Calculated properties

When a neutral antimony vacancy in BiZr6Sb in Pm-3 (32-site supercell, all Δμ = 0 relative to the elemental phases) is calculated with DFT-r2SCAN, the formation energy E_f is 4.7 eV. We ran DFT-HSE06 on a nanosheet of PtCoSe4 in P2/m (N = 2 layers) and found that its work function is 5.9 eV. We ran r²SCAN+D3(BJ)-ATM on the neutral bromine self-interstitial in TaCl3Br in Immm (simulation box of 30 atoms) and found that its total magnetic moment per cell is 1 μB and its highest spin moment of any atom is 0.299 μB. When a BiSnAuNi(11-20) slab in P3m1 (6.3 Å thick) is calculated with DFT-HSE06 (remark: doubtful: it includes the strain energy of another functional's geometry), the E_surf is 0.8 J m⁻². When a CuNi2Y(11-20) slab in R-3m (4.0 Å thick) is calculated with DFT-r2SCAN, the E_surf is 1.7 J m⁻². We ran PET-OMat-S (machine-learned potential) on copper replacing palladium (5-fold site) in ZnPd3Y2Si4 in P-4m2 (site fraction 1/12) and found that its substitutional energy is 0.9 eV. We ran HISS on neutral lanthanum on the magnesium site in YLa2MgO in P4/mmm (simulation box of 40 atoms) and found that its D(E) averaged from about 0.4 eV below to about 0.4 eV above E_F is 0.662 states/eV per atom. When Cl substituting for S in La8P3NS3 in R-3m (1 in 6) is calculated with DFT-HSE06, the substitutional energy is 0.8 eV. We ran DFT-PBEsol on Cu5Ag in P4/mmm and found that its calculated energy gap is 0.0 eV. When Co3MoSi4 in R3 is calculated with PBEsol+DMFT, the maximum PM-phase persistent d-shell moment is 0.188 μB, the largest instantaneous d-electron local moment is 1.673 μB and the ratio of the quasiparticle effective mass to the band mass is 1.312. When Ti2MnPd3Cd2 in Fmmm is calculated with DFT-PBEsol (remark: doubtful), the average volume per atom is 16 Å³ per atom. When Ga3FeSr2 in P63/mmc is calculated with DFT-PBEsol (remark: not the ground state), the cell length a is 5.873 Å and the lattice parameter c is 8.465 Å. When Cd substituting for Pd in BaCa3Pd in Pm-3m (1 in 8) is calculated with AM05, the D(E) averaged from about 0.4 eV below to about 0.4 eV above E_F is 0.931 states/eV per atom. We ran DFT-PBEsol on Zn7AuY2 in C222 (remark: doubtful: it relaxed to a cell whose proportions differ from the given one's by over 8%) and found that its D(E) averaged from about 0.4 eV below to about 0.4 eV above E_F is 0.530 states/eV per atom. We ran r²SCAN+D3(BJ) on neutral carbon in an interstitial position in TaZr3S8 in R-3m (simulation box of 24 atoms) and found that its D(E) averaged from about 0.4 eV below to about 0.4 eV above E_F is 0.258 states/eV per atom. When CrMoRu6 in P-6m2 is calculated with SevenNet-l3i5 (machine-learned potential), the isotropic aggregate V_S is 2.671 km/s and the Debye temperature from elastic constants is 372.5 K.